First-principles data

* As7Nb2PTa2 (P1): r2SCAN mean distance from P to its 6 nearest neighbours 2.654 Å
* PSSb2Sc4 (Cmmm): r2SCAN mean distance from P to its 6 nearest neighbours 2.752 Å
* MgNi6AsP3 (Amm2): r2SCAN mean distance from P to its 6 nearest neighbours 2.302 Å
* AsLa2N2Ni4P (Amm2): r2SCAN mean distance from P to its 6 nearest neighbours 2.309 Å
* As2PSbY4 (Cmmm): r2SCAN mean distance from P to its 6 nearest neighbours 2.855 Å
* As3Bi2PSn8 (Pm): PBEsol mean distance from P to its 6 nearest neighbours 2.799 Å, mean distance from As to its 6 nearest neighbours 2.873 Å